Relaxed structures from a DFT study of Co on Ge's site at the Lomer edge dislocation in Ge (Fd-3m)

They can include metastable forms and reference structures, such as a clean host or a free molecule. Learned potentials proposed many of the starting structures, and made any amorphous part.

The defect in the dipole's cell (CoGe559, net moment 1 μB), relaxed in r2SCAN:
560
Lattice="19.962 -20.1924 -2.0262 19.9653 20.1924 1.9898 0 0 16.0607" pbc="T T T"
Ge 20.044 -18.036 -0.018
Ge 22.15 -16.591 -0.021
Ge 18.167 -16.55 -0.018
Ge 20.485 -12.272 -0.02
Ge 24.498 -12.27 -0.024
Ge 16.585 -12.208 -0.013
Ge 12.642 -12.105 -0.023
Ge 10.644 -10.764 -0.012
Ge 14.649 -10.779 -0.022
Ge 18.557 -10.791 -0.015
Ge 22.495 -10.821 -0.023
Ge 26.567 -10.846 -0.026
Ge 8.648 -6.774 -0.011
Ge 12.641 -6.773 -0.014
Ge 16.515 -6.612 -0.017
Ge 20.393 -6.491 -0.02
Ge 24.427 -6.448 -0.025
Ge 28.558 -6.301 -0.028
Ge 32.66 -6.301 -0.031
Ge 10.643 -5.475 -0.011
Ge 6.784 -5.265 -0.009
Ge 14.505 -5.266 -0.013
Ge 18.351 -5.06 -0.018
Ge 22.333 -5.032 -0.021
Ge 34.817 -4.95 -0.033
Ge 26.399 -4.95 -0.027
Ge 30.608 -4.766 -0.031
Ge 9.398 -1.31 -0.01
Ge 11.891 -1.311 -0.01
Ge 5.634 -0.821 -0.005
Ge 15.654 -0.82 -0.016
Ge 1.602 -0.745 -0.004
Ge 19.687 -0.745 -0.019
Ge 23.729 -0.688 -0.023
Ge 37.489 -0.687 -0.037
Ge 27.832 -0.524 -0.031
Ge 33.386 -0.526 -0.036
Ge 19.684 -19.444 1.99
Ge 22.333 -15.157 1.987
Ge 18.353 -15.132 1.99
Ge 20.392 -13.698 1.988
Ge 24.423 -13.737 1.984
Ge 16.516 -13.58 1.994
Ge 10.644 -9.427 1.996
Ge 14.654 -9.431 1.987
Ge 18.558 -9.397 1.992
Ge 22.497 -9.367 1.984
Ge 26.569 -9.341 1.981
Ge 30.608 -9.332 1.979
Ge 8.632 -8.103 1.998
Ge 12.655 -8.103 1.994
Ge 16.581 -7.985 1.989
Ge 20.486 -7.918 1.989
Ge 24.499 -7.917 1.982
Ge 28.582 -7.823 1.979
Ge 10.645 -4.174 1.997
Ge 6.871 -3.904 1.998
Ge 14.42 -3.904 1.995
Ge 18.169 -3.643 1.99
Ge 22.155 -3.597 1.985
Ge 26.271 -3.483 1.977
Ge 34.947 -3.485 1.973
Ge 30.609 -3.23 1.978
Ge 8.873 -2.598 1.998
Ge 12.417 -2.6 1.997
Ge 5.192 -2.219 2.002
Ge 16.097 -2.218 1.992
Ge 20.046 -2.155 1.99
Ge 24.07 -2.106 1.985
Ge 37.146 -2.106 1.971
Ge 28.244 -1.954 1.976
Ge 32.974 -1.956 1.972
Ge 8.274 1.972 2.001
Ge 13.016 1.972 1.994
Ge 4.104 2.112 2.005
Ge 17.187 2.113 1.991
Ge 21.208 2.157 1.988
Ge 25.161 2.224 1.987
Ge 36.057 2.225 1.977
Ge 28.841 2.61 1.992
Ge 32.377 2.607 1.994
Ge 10.644 3.241 1.998
Ge 6.302 3.496 2.001
Ge 14.987 3.496 1.994
Ge 19.102 3.602 1.99
Ge 23.085 3.642 1.988
Ge 26.836 3.91 1.98
Ge 34.38 3.91 1.976
Ge 30.609 4.188 2.036
Ge 8.62 7.829 1.999
Ge 12.672 7.829 1.996
Ge 16.756 7.922 1.992
Ge 20.771 7.921 1.987
Ge 24.669 7.984 1.984
Ge 28.616 8.084 1.966
Ge 10.645 9.338 1.997
Ge 14.685 9.346 1.994
Ge 18.758 9.371 1.991
Ge 22.697 9.403 1.985
Ge 26.606 9.411 1.972
Ge 24.74 13.581 1.98
Ge 16.829 13.744 1.993
Ge 20.861 13.702 1.989
Ge 22.902 15.133 1.985
Ge 18.92 15.161 1.99
Ge 20.046 -18.035 3.997
Ge 22.151 -16.591 3.994
Ge 18.169 -16.549 3.997
Ge 20.488 -12.27 3.997
Ge 24.499 -12.27 3.991
Ge 16.586 -12.21 4.002
Ge 12.661 -12.078 4.004
Ge 10.643 -10.761 4.005
Ge 14.664 -10.76 4.003
Ge 18.558 -10.792 3.999
Ge 22.497 -10.819 3.993
Ge 26.568 -10.845 3.989
Ge 8.647 -6.774 4.007
Ge 12.642 -6.773 4.003
Ge 16.512 -6.617 4.002
Ge 20.393 -6.49 3.995
Ge 24.426 -6.447 3.989
Ge 28.557 -6.303 3.987
Ge 32.66 -6.304 3.984
Ge 10.643 -5.476 4.005
Ge 6.784 -5.265 4.006
Ge 14.505 -5.266 4.003
Ge 18.349 -5.062 3.998
Ge 22.333 -5.031 3.994
Ge 26.4 -4.95 3.986
Ge 34.817 -4.952 3.981
Ge 30.608 -4.771 3.984
Ge 9.399 -1.311 4.005
Ge 11.891 -1.312 4.005
Ge 5.636 -0.822 4.011
Ge 15.652 -0.821 4
Ge 1.606 -0.747 4.013
Ge 19.684 -0.748 3.998
Ge 23.726 -0.691 3.994
Ge 37.493 -0.69 3.98
Ge 27.828 -0.554 3.992
Ge 33.391 -0.554 3.986
Ge 7.865 0.555 4.009
Ge 13.424 0.556 4.002
Ge 3.761 0.694 4.013
Ge 17.528 0.695 3.998
Ge 21.568 0.748 3.995
Ge 25.601 0.825 3.993
Ge 35.617 0.825 3.982
Ge 29.36 1.31 3.991
Ge 31.856 1.309 3.992
Ge 10.646 4.777 4.005
Ge 6.435 4.959 4.009
Ge 14.856 4.959 4.002
Ge 18.921 5.037 3.997
Ge 22.901 5.061 3.994
Ge 26.748 5.269 3.988
Ge 34.47 5.269 3.985
Ge 30.61 5.493 4.021
Ge 8.593 6.31 4.007
Ge 12.697 6.31 4.004
Ge 16.829 6.455 4.001
Ge 20.861 6.495 3.997
Ge 24.736 6.613 3.991
Ge 28.609 6.78 3.99
Ge 32.609 6.781 3.989
Ge 18.757 10.824 3.998
Ge 22.696 10.796 3.993
Ge 26.6 10.759 3.981
Ge 14.686 10.851 4.002
Ge 24.674 12.207 3.985
Ge 16.754 12.275 4
Ge 20.767 12.275 3.996
Ge 12.671 12.37 4.002
Ge 19.1 16.596 3.997
Ge 23.085 16.551 3.994
Ge 21.207 18.038 3.994
Ge 19.684 -19.445 6.004
Ge 22.333 -15.157 6.002
Ge 18.353 -15.132 6.005
Ge 20.392 -13.698 6.003
Ge 24.423 -13.737 5.999
Ge 16.516 -13.581 6.009
Ge 10.644 -9.427 6.014
Ge 14.654 -9.432 6.018
Ge 18.558 -9.397 6.007
Ge 22.498 -9.366 6.001
Ge 26.569 -9.34 5.998
Ge 30.608 -9.331 5.995
Ge 8.632 -8.103 6.016
Ge 12.655 -8.102 6.012
Ge 16.581 -7.985 6.014
Ge 20.486 -7.917 6.004
Ge 24.5 -7.914 5.999
Ge 28.582 -7.822 5.996
Ge 10.645 -4.174 6.013
Ge 6.871 -3.905 6.015
Ge 14.42 -3.905 6.011
Ge 18.168 -3.644 6.005
Ge 22.153 -3.599 6.002
Ge 26.266 -3.493 5.997
Ge 34.952 -3.493 5.992
Ge 30.61 -3.239 5.994
Ge 8.873 -2.599 6.013
Ge 12.417 -2.601 6.012
Ge 5.193 -2.22 6.018
Ge 16.096 -2.219 6.007
Ge 20.045 -2.157 6.005
Ge 24.068 -2.11 6.002
Ge 37.149 -2.109 5.987
Ge 28.238 -1.973 5.997
Ge 32.979 -1.973 5.992
Ge 8.274 1.972 6.016
Ge 13.016 1.972 6.009
Ge 4.105 2.113 6.02
Ge 17.186 2.113 6.005
Ge 21.207 2.157 6.002
Ge 25.158 2.222 6
Ge 36.06 2.223 5.989
Ge 28.833 2.603 5.994
Ge 32.383 2.601 5.995
Ge 10.644 3.241 6.013
Ge 6.303 3.497 6.016
Ge 14.986 3.496 6.01
Ge 19.1 3.603 6.006
Ge 23.083 3.643 6.002
Ge 26.832 3.91 5.997
Ge 34.383 3.909 5.993
Ge 30.609 4.169 5.995
Ge 8.62 7.83 6.014
Ge 12.672 7.83 6.012
Ge 16.754 7.923 6.008
Ge 20.766 7.923 6.004
Ge 24.667 7.983 5.998
Ge 28.593 8.114 5.995
Ge 10.645 9.338 6.013
Ge 14.684 9.347 6.01
Ge 18.755 9.373 6.007
Ge 22.695 9.402 6
Ge 26.589 9.432 5.997
Ge 24.743 13.577 5.997
Ge 16.829 13.744 6.007
Ge 20.861 13.703 6.004
Ge 22.904 15.13 6
Ge 18.92 15.162 6.004
Ge 20.045 -18.036 8.011
Ge 18.167 -16.55 8.011
Ge 22.15 -16.591 8.009
Ge 20.484 -12.272 8.012
Ge 24.498 -12.27 8.007
Ge 16.584 -12.209 8.015
Ge 12.639 -12.107 8.033
Ge 10.644 -10.764 8.021
Ge 14.647 -10.78 8.027
Ge 18.556 -10.791 8.014
Ge 22.495 -10.82 8.008
Ge 26.567 -10.846 8.006
Ge 8.648 -6.774 8.025
Ge 12.641 -6.773 8.021
Ge 16.515 -6.611 8.02
Ge 20.393 -6.49 8.012
Ge 24.427 -6.448 8.009
Ge 28.557 -6.303 8.005
Ge 32.66 -6.303 8.002
Ge 10.643 -5.475 8.021
Ge 6.784 -5.265 8.023
Ge 14.505 -5.266 8.019
Ge 18.351 -5.059 8.015
Ge 22.333 -5.032 8.011
Ge 26.4 -4.951 8.008
Ge 34.816 -4.95 8.003
Ge 30.608 -4.77 8.004
Ge 9.399 -1.31 8.02
Ge 11.891 -1.311 8.02
Ge 5.636 -0.822 8.026
Ge 15.652 -0.821 8.015
Ge 1.606 -0.748 8.027
Ge 19.684 -0.747 8.012
Ge 23.726 -0.692 8.009
Ge 37.493 -0.69 7.995
Ge 27.828 -0.555 8.003
Ge 33.391 -0.553 7.997
Ge 7.864 0.555 8.024
Ge 13.424 0.556 8.017
Ge 3.76 0.694 8.027
Ge 17.528 0.695 8.013
Ge 21.568 0.748 8.009
Ge 25.601 0.825 8.007
Ge 35.617 0.826 7.996
Ge 29.36 1.31 7.997
Ge 31.856 1.31 7.999
Ge 10.645 4.777 8.021
Ge 6.435 4.959 8.024
Ge 14.856 4.959 8.017
Ge 18.921 5.037 8.013
Ge 22.901 5.06 8.009
Ge 26.747 5.27 8.005
Ge 34.47 5.269 8.001
Ge 30.609 5.493 7.969
Ge 8.593 6.31 8.022
Ge 12.697 6.31 8.019
Ge 16.828 6.455 8.016
Ge 20.861 6.495 8.012
Ge 24.736 6.613 8.006
Ge 28.609 6.78 8
Ge 32.609 6.781 7.999
Ge 18.756 10.826 8.015
Ge 22.695 10.797 8.008
Ge 26.598 10.761 8.012
Ge 14.685 10.852 8.018
Ge 24.672 12.21 8.01
Ge 16.753 12.278 8.017
Ge 20.766 12.276 8.011
Ge 12.671 12.37 8.019
Ge 23.087 16.548 8.009
Ge 19.102 16.594 8.013
Ge 21.209 18.035 8.009
Ge 19.678 -19.443 10.019
Ge 22.329 -15.158 10.018
Ge 18.346 -15.134 10.021
Ge 20.388 -13.701 10.02
Ge 24.421 -13.738 10.015
Ge 16.516 -13.577 10.022
Ge 10.644 -9.432 10.032
Ge 14.654 -9.435 10.03
Ge 18.557 -9.398 10.023
Ge 22.497 -9.367 10.016
Ge 26.569 -9.34 10.013
Ge 30.608 -9.331 10.01
Ge 8.633 -8.106 10.031
Ge 12.654 -8.105 10.028
Ge 16.579 -7.987 10.026
Ge 20.485 -7.918 10.019
Ge 24.499 -7.917 10.015
Ge 28.582 -7.823 10.012
Ge 10.645 -4.173 10.029
Ge 6.871 -3.903 10.03
Ge 14.42 -3.903 10.027
Ge 18.171 -3.64 10.022
Ge 22.155 -3.597 10.018
Ge 26.272 -3.484 10.017
Ge 34.947 -3.483 10.012
Ge 30.61 -3.23 10.011
Ge 8.873 -2.597 10.028
Ge 12.417 -2.6 10.028
Ge 5.192 -2.218 10.034
Ge 16.097 -2.218 10.023
Ge 20.048 -2.154 10.021
Ge 24.07 -2.107 10.018
Ge 37.146 -2.105 10.004
Ge 28.243 -1.956 10.017
Ge 32.973 -1.954 10.013
Ge 8.274 1.972 10.031
Ge 13.017 1.972 10.024
Ge 4.104 2.113 10.035
Ge 17.187 2.113 10.021
Ge 21.209 2.157 10.017
Ge 25.161 2.224 10.013
Ge 36.057 2.225 10.002
Ge 28.84 2.61 9.996
Ge 32.376 2.608 9.998
Ge 10.644 3.241 10.028
Ge 6.302 3.497 10.031
Ge 14.987 3.496 10.025
Ge 19.102 3.602 10.021
Ge 23.085 3.643 10.017
Ge 26.835 3.911 10.013
Ge 34.379 3.91 10.01
Ge 30.608 4.188 9.953
Ge 8.619 7.83 10.03
Ge 12.672 7.83 10.027
Ge 16.756 7.922 10.024
Ge 20.769 7.922 10.019
Ge 24.668 7.985 10.013
Ge 28.612 8.088 10.022
Ge 10.645 9.338 10.029
Ge 14.685 9.347 10.026
Ge 18.757 9.372 10.023
Ge 22.696 9.404 10.015
Ge 26.604 9.413 10.021
Ge 24.74 13.582 10.017
Ge 16.829 13.745 10.027
Ge 20.861 13.703 10.02
Ge 22.901 15.133 10.019
Ge 18.92 15.162 10.022
Ge 20.013 -18.031 12.027
Ge 22.132 -16.592 12.025
Ge 18.124 -16.547 12.028
Ge 20.484 -12.271 12.027
Ge 24.498 -12.27 12.022
Ge 16.584 -12.211 12.032
Ge 12.642 -12.119 12.034
Ge 14.644 -10.785 12.032
Ge 18.555 -10.792 12.03
Ge 22.495 -10.821 12.023
Ge 26.567 -10.846 12.02
Ge 8.648 -6.774 12.037
Ge 12.641 -6.773 12.034
Ge 16.515 -6.612 12.032
Ge 20.393 -6.491 12.026
Ge 24.426 -6.448 12.022
Ge 28.558 -6.301 12.019
Ge 32.66 -6.301 12.016
Ge 10.644 -5.475 12.035
Ge 6.784 -5.265 12.037
Ge 14.505 -5.266 12.034
Ge 18.351 -5.06 12.029
Ge 22.333 -5.032 12.025
Ge 26.399 -4.95 12.022
Ge 34.817 -4.95 12.015
Ge 30.608 -4.766 12.02
Ge 9.399 -1.309 12.036
Ge 11.892 -1.31 12.035
Ge 5.635 -0.821 12.042
Ge 15.654 -0.82 12.031
Ge 1.602 -0.744 12.045
Ge 19.688 -0.745 12.029
Ge 23.729 -0.689 12.026
Ge 37.489 -0.687 12.012
Ge 27.833 -0.527 12.025
Ge 33.386 -0.523 12.02
Ge 7.864 0.556 12.039
Ge 13.425 0.556 12.032
Ge 3.758 0.695 12.043
Ge 17.531 0.696 12.028
Ge 21.574 0.749 12.025
Ge 25.607 0.826 12.019
Ge 35.612 0.829 12.009
Ge 29.367 1.347 12.018
Ge 31.849 1.35 12.023
Ge 10.645 4.778 12.035
Ge 6.433 4.959 12.039
Ge 14.857 4.959 12.032
Ge 18.924 5.036 12.029
Ge 22.906 5.059 12.026
Ge 26.748 5.282 12.016
Ge 30.605 5.324 12.037
Ge 34.468 5.28 12.012
Ge 8.592 6.31 12.037
Ge 12.697 6.31 12.035
Ge 16.83 6.454 12.032
Ge 20.865 6.493 12.028
Ge 24.734 6.616 12.019
Ge 28.654 6.731 12.025
Ge 32.56 6.727 12.026
Ge 18.757 10.825 12.03
Ge 22.697 10.796 12.024
Ge 26.6 10.756 12.026
Ge 14.686 10.852 12.034
Ge 24.674 12.207 12.023
Ge 16.754 12.275 12.032
Ge 20.767 12.275 12.027
Ge 12.671 12.37 12.036
Ge 19.1 16.597 12.03
Ge 23.084 16.552 12.027
Ge 21.206 18.039 12.026
Ge 19.678 -19.444 14.035
Ge 22.33 -15.158 14.032
Ge 18.348 -15.133 14.035
Ge 20.389 -13.7 14.032
Ge 24.421 -13.738 14.029
Ge 16.518 -13.577 14.042
Ge 10.645 -9.432 14.039
Ge 14.654 -9.435 14.035
Ge 18.557 -9.398 14.037
Ge 22.498 -9.367 14.031
Ge 26.569 -9.34 14.027
Ge 30.608 -9.331 14.025
Ge 8.633 -8.106 14.043
Ge 12.655 -8.105 14.04
Ge 16.58 -7.986 14.037
Ge 20.486 -7.918 14.034
Ge 24.499 -7.916 14.029
Ge 28.582 -7.822 14.026
Ge 10.645 -4.173 14.043
Ge 6.871 -3.903 14.044
Ge 14.42 -3.904 14.041
Ge 18.17 -3.641 14.035
Ge 22.154 -3.598 14.032
Ge 26.271 -3.484 14.028
Ge 34.947 -3.484 14.022
Ge 30.609 -3.224 14.025
Ge 8.873 -2.597 14.043
Ge 12.417 -2.6 14.043
Ge 5.192 -2.219 14.048
Ge 16.097 -2.219 14.038
Ge 20.047 -2.155 14.035
Ge 24.069 -2.108 14.032
Ge 37.147 -2.107 14.018
Ge 28.237 -1.951 14.028
Ge 32.979 -1.951 14.022
Ge 8.271 1.972 14.047
Ge 13.019 1.972 14.04
Ge 17.199 2.114 14.036
Ge 21.241 2.16 14.033
Ge 25.226 2.227 14.03
Ge 35.992 2.229 14.02
Ge 28.983 2.715 14.021
Ge 32.231 2.717 14.03
Ge 10.644 3.242 14.043
Ge 6.296 3.497 14.047
Ge 14.993 3.496 14.04
Ge 19.12 3.601 14.036
Ge 23.129 3.644 14.033
Ge 26.904 3.937 14.026
Ge 34.313 3.937 14.024
Co 30.607 4.261 14.024
Ge 8.62 7.83 14.045
Ge 12.672 7.83 14.042
Ge 16.756 7.922 14.039
Ge 20.77 7.922 14.034
Ge 24.669 7.982 14.029
Ge 28.613 8.072 14.026
Ge 10.645 9.338 14.044
Ge 14.685 9.347 14.041
Ge 18.757 9.371 14.037
Ge 22.698 9.402 14.031
Ge 26.609 9.406 14.028
Ge 30.609 9.417 14.025
Ge 24.741 13.581 14.029
Ge 16.829 13.744 14.04
Ge 20.861 13.703 14.035
Ge 22.902 15.132 14.032
Ge 18.92 15.161 14.036
Ge 4.092 2.114 14.05
Ge 13.424 0.556 16.048
Ge 17.53 0.696 16.044
Ge 21.573 0.748 16.041
Ge 25.606 0.828 16.041
Ge 35.612 0.828 16.03
Ge 31.85 1.346 16.032
Ge 29.368 1.35 16.029
Ge 14.858 4.959 16.047
Ge 18.925 5.035 16.042
Ge 22.908 5.058 16.039
Ge 26.75 5.28 16.038
Ge 30.616 5.323 16.012
Ge 34.471 5.281 16.034
Ge 12.697 6.309 16.049
Ge 16.831 6.453 16.045
Ge 20.866 6.492 16.04
Ge 24.736 6.615 16.039
Ge 28.659 6.725 16.023
Ge 32.564 6.731 16.024
Ge 18.757 10.825 16.045
Ge 22.697 10.796 16.038
Ge 26.6 10.757 16.03
Ge 14.686 10.852 16.048
Ge 24.675 12.207 16.034
Ge 16.754 12.276 16.046
Ge 20.767 12.275 16.041
Ge 12.671 12.37 16.049
Ge 19.1 16.596 16.044
Ge 23.085 16.551 16.04
Ge 21.207 18.037 16.04
Ge 7.864 0.555 16.055
Ge 3.758 0.694 16.058
Ge 10.645 4.778 16.052
Ge 6.434 4.959 16.054
Ge 8.592 6.31 16.052
